Calculated properties

Within r2SCAN meta-GGA, an O atom (bonded to 2 In and 1 Ga; 3.83 Å from the defect) at interstitial H (charge +1; as a hydroxyl; nearest metals Ga at 2.4 Å, Ga at 2.5 Å, Ga at 3.2 Å, Ga at 3.2 Å and In at 3.5 Å) in a-In–Ga–Zn–O with cation ratio In:Ga:Zn = 2:3:1 (remark: not checked against measurements; a learned potential made the glass; includes a lasting rearrangement of the glass; without the cell's charged background, about 0.2 eV higher per unit of positive charge; with the core hole its sign may differ) is found to have an initial-state O 1s binding-energy shift (relative to its element's mean in the defect-free film) of -0.44 eV and an initial-state O 1s binding-energy shift (relative to the same atom without the defect) of 0.03 eV.
Within LAK on r2SCAN geometries, an O atom (bonded to 3 Ga; 3.36 Å from the defect) at an O vacancy (charge +2; the missing O was bonded to 3 Ga; nearest metals Ga at 1.8 Å, Ga at 2.4 Å, Ga at 2.6 Å, Ga at 2.9 Å and Ga at 3.3 Å) in amorphous Ga-Zn oxide (Ga:Zn = 5:1) (remark: such values missed their lab check; a learned potential made the glass; includes a lasting rearrangement of the glass) is found to have a quadrupole coupling C_Q of ¹⁷O of 5.04 MHz.
The (Be_Ga–Si_Ga) defect complex in beta-Ga2O3 in C2/m (charge +1, spin 1/2, on the Ga site with 4 O at a mean 1.84 Å and the Ga site with 4 O at a mean 1.84 Å, about Cs symmetry, nucleus: Ga with 4 O at 1.83 to 1.89 Å, 4.37 Å from the atom with the most spin) was studied in PBEsol on HSE06 geometries (remark: the isotropic part lacks core polarization), where its isotropic ⁶⁹Ga hyperfine coupling a equals -3.88 MHz and its axial ⁶⁹Ga hyperfine coupling b (A∥ = a + 2b) equals 0.17 MHz.
Within PW6B95-D3(BJ)//ωB97X-D3(BJ), the W(C2H5)Cl4···Al(C2H5)2Cl product complex formed by gas-phase ligand exchange between WCl5 and Al(C2H5)3 (doublet) (remark: not checked against measurements; strong spin-orbit coupling is left out) is found to have an enthalpy at 298 K relative to the separated reactants of -178.3 kJ/mol.
SiF3CH3 on the Si/Ti-terminated (0001) surface of Ti5Si3 was studied in r2SCAN+rVV10//rev-vdW-DF2 (remark: the same calculation in rev-vdW-DF2 missed its lab check; run without spin, with rev-vdW-DF2's change with spin added; the program warned about an electronic state), where its adsorption energy (negative if bound) equals -1.52 eV and its formation energy (against CH4(g), SiH4(g), HF(g) and H2(g)) equals -5.64 eV.
Within HSE06 hybrid DFT, B on Ga's site next to interstitial Ga in wurtzite GaN in P63mc (in its lowest form at each charge) (remark: not checked against measurements) is found to have a lowest principal value of the elastic dipole (positive if it expands the crystal) (charge 0) of 16.3 eV, a middle principal value of the elastic dipole (positive if it expands the crystal) (charge 0) of 18.8 eV and a highest principal value of the elastic dipole (positive if it expands the crystal) (charge 0) of 23.5 eV.
Within DD-PBE0 on HSE06 geometries, the point defect Zn_Ti in tetragonal TiSrO3 (charge -1, spin 1/2, about C1 symmetry, nucleus: Sr with 12 O at 2.51 to 2.97 Å, 2.51 Å from the atom with the most spin) (remark: this charge is never the stable one; some of the distortion may be the host's own; the isotropic part lacks core polarization) is found to have an isotropic ⁸⁷Sr hyperfine coupling a of 4.19 MHz and an axial ⁸⁷Sr hyperfine coupling b (A∥ = a + 2b) of -0.33 MHz.
Within r2SCAN meta-GGA, the point defect N_Se in zinc-blende ZnSe in F-43m (charge -1) is found to have a Bader charge of Zn (mean over 4 atoms 2.0 Å from the defect's centre) of 0.92 e and a Bader charge of Se (mean over 11 atoms 3.9 Å from the defect's centre) of -0.82 e.
a slab model of the monoclinic Hf0.5Zr0.5O2 (001) surface (P21/c, free-standing, 6 cation layers) (Hf and Zr in alternate planes, 2×1 cell, bare, doped with 2 Y for Hf and 1 O vacancy per 53 Å² cell, dopants in the second cation layer at the face with the lower vacuum level before doping) was studied in r2SCAN+rVV10 (remark: not checked against measurements), where its mean change on doping in the bond vectors of cation layer 1 (counted from the face with the higher vacuum level before doping) equals 0.04 Å, its mean change on doping in the bond vectors of cation layer 2 (counted from the face with the higher vacuum level before doping) equals 0.05 Å, its mean change on doping in the bond vectors of cation layer 3 (counted from the face with the higher vacuum level before doping) equals 0.08 Å, its mean change on doping in the bond vectors of cation layer 4 (counted from the face with the higher vacuum level before doping) equals 0.20 Å, its mean change on doping in the bond vectors of cation layer 5 (counted from the face with the higher vacuum level before doping) equals 0.59 Å and its mean change on doping in the bond vectors of cation layer 6 (counted from the face with the higher vacuum level before doping) equals 0.78 Å.
the reaction Hf(N(CH3)2)* → Hf(CH3NCH2)* + H* on Si-terminated HfSi(210) (axes b < c < a) was studied in rev-vdW-DF2 (remark: the barrier may be too low, as DFT didn't follow the whole path), where its C-H distance in the transition state (breaking bond) equals 1.64 Å, its magnitude of the transition state's imaginary frequency (rigid slab) equals 575 cm-1, its net Bader charge on the adsorbate in the transition state equals 0.45 e and its zero-point correction to the forward barrier equals -0.15 eV.
Within DFT (PBEsol), randomly placed Ga atoms on Al sites in Al in Fm-3m (5.8 per 100 lattice sites) is found to have a shortest distance from Ga to the nearest Ga of 2.90 Å, a shortest distance from Ga to the nearest Al of 2.81 Å and a shortest distance from Al to the nearest Al of 2.82 Å.
Within PBEsol ΔSCF on r2SCAN+rVV10 geometries, an I atom (bonded to 2 La of the surface; accepting 2 H bonds from O) of reacted SiH2I2 (split into H2ISi (on O) and I (on La)) on hydroxylated hexagonal La2O3(0001), with 10.0 OH per nm² (coverage 0.83 per nm²) (remark: its lab check passed, but had no case like this; one of several forms of this termination; the surface is metastable, as it has a lower form; other products may be lower; a little less sure, as it converged slowly) is found to have a core-level I 3d5/2 binding energy (from the vacuum level of the adsorbate-free surface, calibrated to one measured line) of 622.63 eV.
Ge–Ge bond scission in the Ge model cluster Ge(GeH3)(OH)2–GeH3 by F⁻(aq) (4 further explicit waters, etchant at 1 mol/L, associative path) was studied in ωB97M-V/C-PCM//B3LYP-D4 (remark: this method missed its lab check; ωB97M-V's barriers for Ge and SiGe are far above those from measured etch rates), where its Gibbs energy barrier at 25 °C (largest rise from the reactants or any minimum reached first) equals 95.1 kJ/mol and its log10 of the Eyring rate per bond in s⁻¹ (25 °C, 1 mol/L of etchant) equals -3.9.
Within RPBE on r2SCAN+rVV10 geometries, a shorted MIM capacitor with a wurtzite AlN(0001) dielectric and Pt(111) electrodes (8 cation planes thick, fcc Pt strained to fit the film, single domain, with 1/3 O added for each outermost cation at its top interface, polarized away from the top interface) (remark: not checked against measurements; an electrode reconstructed; an interface reacted; an electrode reconstructed in the reference capacitor) is found to have a shift of the top interface's electron barrier from the stoichiometric interface's of -0.14 eV.
Within harmonic transition-state theory on optB88-vdW//rev-vdW-DF2, the reaction Al(C2H5)3* + RuF5* → Al(C2H5)3F* + RuF4* on Al/Ru-terminated RuAl(110) (remark: the same calculation in rev-vdW-DF2 missed its lab check on barriers; further bonds break past the saddle) is found to have a log10 of the forward rate constant in s⁻¹ (200 °C, per site at unit coverages) of 6.4, a log10 of the forward rate constant in s⁻¹ (300 °C, per site at unit coverages) of 7.4 and a log10 of the forward rate constant in s⁻¹ (400 °C, per site at unit coverages) of 8.0.
Within rev-vdW-DF2, the elementary step AlClI3* → AlI3* + Cl* on D0₂₃-type ZrAl3(110) with Al termination (remark: an earlier saddle may be higher) is found to have a Al-Cl distance in the transition state (breaking bond) of 3.27 Å, a magnitude of the transition state's imaginary frequency (rigid slab) of 20 cm-1, a net Bader charge on the adsorbate in the transition state of -1.82 e and a zero-point correction to the forward barrier of -0.02 eV.
Zn2SnO4 (P4122), with 6.25% of Zn replaced by Sb (1.5 × 10^21 cm^-3) (periodic array of neutral dopants, site beside 4 O, at the undoped r2SCAN lattice, site symmetry 2, no spin-orbit coupling) was studied in HSE06 on r2SCAN geometries (remark: not checked against measurements), where its calculated band gap of the undoped host equals 3.226 eV.
Within optB88-vdW//rev-vdW-DF2, the reaction Al(CH3CH(CH2)CH3)(acac)* → Al(acac)* + CH3CH(CH2)CH3* on Al-terminated Ni2Al3(10-11) (acac: acetylacetonate) (remark: this method puts whole depositions too far uphill) is found to have a reaction energy (each species adsorbed separately) of 0.36 eV.
A surface Ti atom (bonded to 5 O, and to Cl of the adsorbate; 1.3 Å below the adsorbate-free surface's top heavy atom; one of 3 alike) beside the adsorbed product of the step TiCl4 → TiCl3* + Cl* on bare r-TiO2(110) (rutile phase) (coverage 0.87 per nm²) was studied in HSE06 ΔSCF on r2SCAN+rVV10 geometries (remark: its lab check passed, but had no case like this; its calibration, in a metal, may not carry over; the product may have lower forms; less sure, as electrons probably drifted into a level that the hole pulls down; less sure for a transition metal in a compound), where its core-level Ti 2p3/2 binding energy (from the vacuum level of the adsorbate-free surface, calibrated to one measured line) equals 464.24 eV.
Within r2SCAN on r2SCAN+rVV10 geometries, a C atom (in a molecule with no bond to the surface; bonded to 3 H and C; one of 2 alike) of intact adsorbed 3-hexyne on α-cristobalite SiO2(101) slab terminated by 2.4 Me3SiO and 2.4 OH groups per nm² of surface (coverage 0.61 per nm²) (remark: one of several forms of this termination; at best metastable, as a reacted form is lower) is found to have a Bader charge of C (ground state) of 0.01 e, a Bader charge of C (with the core hole, counting its charge) of -1.09 e, an adsorbate's gain of Bader electrons with the core hole (which overstates the charge transfer) of 0.07 and a range of the initial-state C 1s shifts over the like atoms (highest less lowest) of 0.20 eV.
the product complex of the gas-phase ligand exchange Ni(Me-amd)2 + AlH3 → NiH(Me-amd) + AlH2(Me-amd) (singlet; Me-amd: N,N'-dimethylacetamidinate) was studied in PW6B95-D3(BJ)//ωB97X-D3(BJ) (remark: not checked against measurements; spin-contaminated), where its enthalpy at 298 K relative to the separated reactants equals -223.9 kJ/mol.
Ta_Zr in a-Cu50Zr50 (mean over sites) was studied in r2SCAN meta-GGA (remark: a learned potential made the glass), where its Bader charge of Ta equals 0.02 e, its Bader volume of Ta equals 21.0 Å³, its magnetic moment of Ta equals 0 μB and its distance from Ta to its nearest atom equals 2.71 Å.
vacant O site near the boundary between Al2O3 and In0.5Ga0.5As(110) (4.2 Å into the amorphous Al2O3 from interface 2, the lower (110) face of In0.5Ga0.5As against Al2O3, at a site bonded to 3 Al) was studied in HSE06 hybrid DFT (remark: one site in one model; shallow levels aren't counted; includes a wider rearrangement of the stack; a lower structure may be missing), where its stable charge across the gap of In0.5Ga0.5As equals 2 e.
Within PBEsol ΔSCF on r2SCAN+rVV10 geometries, a Cl atom (bonded to Si) of intact adsorbed SiHCl3 on clean m-ZrO2(-111) (coverage 0.75 per nm²) (remark: its lab check passed, but had no case like this; at best metastable, as a reacted form is lower) is found to have a core-level Cl 2p3/2 binding energy (from the vacuum level of the adsorbate-free surface, calibrated to one measured line) of 204.16 eV.